Simulation summary

- Be-doped Si (Fd-3m, 3.12 at.% substitutional Be, 1.5×10²¹ cm⁻³), regularly spaced neutral dopants, constrained to the pristine r2SCAN cell, no SO coupling: TASK on r2SCAN geometries (remark: not checked against measurements; the Fermi level is uncertain) Fermi level position below the valence band maximum 0.728 eV, εc − εF 1.586 eV
- Si (Fd-3m) with Zn on 3.12% of the Si sites (1.5×10²¹ cm⁻³), periodic array of neutral dopants, at the undoped r2SCAN lattice, no spin-orbit coupling: r2SCAN meta-GGA (remark: not checked against measurements) hole Fermi energy Ev − EF of the undoped host at equal hole density in the rigid-band approximation 0.601 eV, density of states at the Fermi energy for a rigid-band model of the pristine host with equal hole density 8.7e+21 per eV per cm³
- InAlP2 in the P-4m2 structure with 3.12% substitution of Al by Mg (3.4×10²⁰ cm⁻³), chemically ordered alloy, periodic neutral impurities, r2SCAN lattice of the undoped host, spin-orbit coupling neglected: TASK on r2SCAN geometries (remark: not checked against measurements) Fermi level position below the valence band maximum 0.146 eV, εc − εF 2.706 eV
- Ge (Fd-3m) with Cd on 1.56% of the Ge sites (6.8×10²⁰ cm⁻³), periodic array of neutral dopants, at the undoped r2SCAN lattice, no spin-orbit coupling, conduction band edge taken at L: r2SCAN meta-GGA (remark: not checked against measurements) hole Fermi energy Ev − EF of the undoped host at equal hole density in the rigid-band approximation 0.495 eV, density of states at the Fermi energy for a rigid-band model of the pristine host with equal hole density 4.8e+21 per eV per cm³
- F-43m ZnTe with [N_Te] = 1.1×10²¹ cm⁻³ (6.25% of Te sites), neutral dopants in a periodic supercell, lattice constants fixed at the undoped r2SCAN+rVV10 values, without SOC: TASK on r2SCAN geometries (remark: not checked against measurements) hole Fermi energy Ev − EF of the undoped host at equal hole density in the rigid-band approximation 0.258 eV, density of states at the Fermi energy for a rigid-band model of the pristine host with equal hole density 6.8e+21 per eV per cm³
- F-43m ZnSe with [Li_Zn] = 1.4×10²¹ cm⁻³ (6.25% of Zn sites), regularly spaced neutral dopants, constrained to the pristine r2SCAN cell, no SO coupling: LAK on r2SCAN geometries (remark: not checked against measurements) Fermi level position below the valence band maximum 0.204 eV, εc − εF 2.655 eV
- Si3Ge in the P-4m2 structure with 6.25% substitution of Ge by Tl (7.5×10²⁰ cm⁻³), chemically ordered alloy, periodic neutral impurities, r2SCAN lattice of the undoped host, spin-orbit coupling neglected: r2SCAN meta-GGA (remark: not checked against measurements) Fermi energy below the valence band edge for jellium doping of the pure host to the same hole density 0.284 eV
- F-43m GaSb containing 5.5×10²⁰ cm⁻³ of Zn_Ga defects (3.12% of Ga sites), neutral dopants in a periodic supercell, lattice constants fixed at the undoped r2SCAN+rVV10 values, without SOC: TASK on r2SCAN geometries (remark: not checked against measurements) Fermi energy below the valence band edge for jellium doping of the pure host to the same hole density 0.272 eV
- InAlP2 in the P-4m2 structure with 12.5% Be occupancy of the Al sublattice (1.4×10²¹ cm⁻³), chemically ordered alloy, periodic neutral impurities, r2SCAN lattice of the undoped host, spin-orbit coupling neglected: r2SCAN meta-GGA (remark: not checked against measurements) Fermi energy below the valence band edge for jellium doping of the pure host to the same hole density 0.294 eV
- γ-InSe (R3m) with 2 % of the In atoms substituted by Zn, i.e. 3.4×10²⁰ Zn per cm³, bulk vdW solid, neutral dopant array, site coordinated by 3 Se plus 1 In in the lower half of the layer (z), undoped-host lattice parameters from r2SCAN+rVV10, site point group 3m, SOC off: TASK on r2SCAN+rVV10 geometries (remark: not checked against measurements; another form is close in energy, and other methods may prefer it) Fermi energy below the valence band edge for jellium doping of the pure host to the same hole density 0.248 eV
- GaAlAs2 in the P-4m2 structure with 12.5% Cd occupancy of the Ga sublattice (1.4×10²¹ cm⁻³), chemically ordered alloy, periodic neutral impurities, r2SCAN lattice of the undoped host, spin-orbit coupling neglected: HSE06 on r2SCAN geometries (remark: not checked against measurements) Fermi level position below the valence band maximum 0.253 eV, εc − εF 2.087 eV